When Cl on C's site in 4H-SiC in P63mc (4H polytype, charge 0, spin 1/2, on the hexagonal site of C, about Cs symmetry, nucleus: Si with 4 C at 1.89 to 1.90 Å and 1 Si at 2.64 Å, 2.64 Å from the atom with the most spin) is calculated with HSE (remark: the isotropic part lacks core polarization), the ²⁹Si Fermi contact term is -25.1 MHz and the axial component b of the ²⁹Si hyperfine tensor (A∥ = a + 2b) is -1.10 MHz. We ran DD-PBE0 on HSE06 geometries on a manganese substitutional in Si (silicon) (charge -1, spin 2, about Cs symmetry, nucleus: Si with 4 Si at 2.33 to 2.36 Å, 3.94 Å from the atom with the most spin) (remark: may be spin-contaminated; the isotropic part lacks core polarization) and found that its ²⁹Si Fermi contact term is -6.38 MHz and its axial component b of the ²⁹Si hyperfine tensor (A∥ = a + 2b) is -0.69 MHz. We ran HSE on the lithium interstitial in α-quartz silicon dioxide in P3<sub>2</sub>21, no. 154 (charge 0, spin 1/2, about C1 symmetry, nucleus: Si with 4 O at 1.65 to 1.76 Å, with the most spin) (remark: this charge is never the stable one; its structure isn't quite that of the measured centre; the isotropic part lacks core polarization) and found that its ²⁹Si Fermi contact term is -1031 MHz and its axial component b of the ²⁹Si hyperfine tensor (A∥ = a + 2b) is -39.5 MHz. When the titanium interstitial in β-silicon nitride (charge 0, spin 1, about Ci symmetry, nucleus: Si with 4 N at 1.73 to 1.74 Å, 3.47 Å from the atom with the most spin, mean of 2 alike, the higher in isotropic coupling's size of 2 such) is calculated with HSE (remark: this charge is never the stable one; the isotropic part lacks core polarization), the ²⁹Si Fermi contact term is -12.3 MHz and the axial component b of the ²⁹Si hyperfine tensor (A∥ = a + 2b) is -0.45 MHz.